the reactant complex of the gas-phase protolysis Nb(NH2)3F2 + NH3 → Nb(NH2)4F + HF, singlet by r2SCAN-D4//ωB97X-D3(BJ) (remark: not checked against measurements) -> 298 K enthalpy referenced to the isolated reactants -56.7 kJ mol⁻¹
wurtzite GaN (P63mc), Al on Ga's site next to Si on Ga's site, charge +1, atom: N with 1 Si at 1.79 Å, 1 Al at 1.95 Å and 2 Ga at 2.02 Å, 1.8 Å from the defect by r2SCAN ΔSCF (remark: such values missed their lab check) -> binding-energy shift of the N 1s photoemission peak from its position in the defect-free material 0.85 eV, initial-state contribution to the N 1s core-level shift relative to the perfect crystal 0.62 eV, final-state term of the N 1s CLS (referenced to the defect-free bulk) 0.23 eV
Cd on B's site beside a vacancy of N in free-standing monolayer h-BN by rev-vdW-DF2 (remark: such values missed their lab check) -> (-/0) level relative to the valence band maximum 4.01 eV, ε(0/-1) − E_vac -1.96 eV
one iron atom adsorbed on a 1T-phase PtSe2 monolayer, before reaction with the surface by GGA-PBEsol (remark: the same calculation in r2SCAN+rVV10 missed its lab check; rests on an intact structure that is metastable against reacting with the surface) -> binding energy relative to the free atom (positive = bound) 2.83 eV
a-GaZnO (Ga:Zn = 1:5), Zn atom (bonded to 5 O; to 4 O without the defect; 3.35 Å from the defect) at an O vacancy (charge +2; the missing O was bonded to 4 Zn; nearest metals Zn at 1.6 Å, Zn at 1.9 Å, Zn at 2.2 Å, Zn at 2.5 Å and Zn at 3.1 Å) by r²SCAN (remark: such values missed their lab check; a learned potential made the glass; includes a lasting rearrangement of the glass; the sign means little, as η is near 1) -> nuclear quadrupole coupling constant C_Q of ⁶⁷Zn 19.9 MHz, asymmetry parameter η of the electric field gradient tensor 0.93
α-cristobalite SiO2(101) surface with 4.9 single silanol groups per nm², band of the bend of OH bonded to Si (mixed with the Si-O stretch of OH bonded to Si; motion of the slab's own bonds; the 3rd highest in wavenumber of 4 such; one mode per cell) at the reacting site after the step O-Ru(C5H5)* + HCOOH → O-Ru(O2CH)* + CpH (earlier: RuCp2 binds at O-H and loses Cp as CpH), in-plane cell area of 1.6 nm² by r2SCAN+rVV10 (remark: the product may have lower forms) -> proportion of the band due to the named motion 43 %
pristine (110) surface of rutile SnO2, ordered monolayer of the thiol C6H5F9S (R-SH → RS* + H*, R = 1H,1H,2H,2H-perfluorohexyl, H* on a surface anion), molecular coverage 1.86 nm⁻², 2 per periodic cell by r2SCAN+rVV10 on rev-vdW-DF2 geometries (remark: this kind of calculation missed its lab check; sensitive to the slab's thickness; such changes were mostly too negative) -> WF shift vs. uncoated substrate (flat-band vacuum-level step) -0.56 eV
zinc-blende InP, substitutional Pd impurity at the In site, N↑ − N↓ equivalent to 2 μB at q = +1 and 3 μB at q = 0 by HISS (remark: the same atoms are lower as another defect; the spin is unsure; from an extrapolated curve; such values missed their lab check) -> reorganisation energy λ for q = +1, starting at the q = 0 equilibrium geometry 0.13 eV, Huang–Rhys factor in charge state +1, starting from the geometry of charge state 0 7.5
Ag at the Σ13(431)[-111] symmetric tilt GB in bcc Mo, solute coverage of 0.99 nm⁻² by RPBE (remark: the same calculation in r2SCAN missed its lab check) -> segregation energy at the most favorable segregation site, referenced to the lowest-energy bulk Mo site (negative means segregation is favorable) -0.73 eV
hydrogen-passivated (2×1) reconstruction of the germanium (001) surface, outside the reaction site, reaction F* + H* → HF(g) (recombinative desorption) at facing atoms of two dimer rows (Ge-F and Ge-H), A = 2.56 nm² per surface cell by r2SCAN+rVV10 (remark: not checked against measurements; a state with two lone dangling bonds may have a lower, spin-polarized form) -> reaction energy ΔEr to the isolated products 2.08 eV, reaction energy, final state = products on the surface before desorption 1.81 eV, desorption energy of the gaseous product 0.27 eV
AlIr (Pm-3m, No. 221), vacancy-mediated Ta diffusion, Ir-site substitutional–vacancy pair, vacancy also on the Ir site by RPBE on r2SCAN geometries (remark: the same calculation in r2SCAN missed its lab check; an upper bound) -> activation energy of diffusion at a fixed vacancy concentration 4.28 eV
an N vacancy near the interface of Si3N4 on the polar faces of Al0.25Ga0.75N, 1.2 Å into the amorphous Si3N4 from interface 1, the metal face, (0001), of Al0.25Ga0.75N against Si3N4 by HSE (remark: one site in one model; a metastable level; the glass itself may hold the carrier; this method missed its lab check) -> thermodynamic charge-state transition energy (+2/+1) from the valence band top of Al0.25Ga0.75N 0.72 eV